monoclinic Cs3K2TcO6 [#12]; r2SCAN; V_zz at the K nucleus: 4.02 ×10²¹ V/m²; K quadrupolar asymmetry parameter η_Q: 0.13; absolute value of the nuclear quadrupole coupling constant of potassium: 5.86 MHz; highest-frequency K NQR line: 2.94 MHz; V_zz at the Tc nucleus: 2.24 ×10²¹ V/m²; Tc quadrupolar asymmetry parameter η_Q: 0.32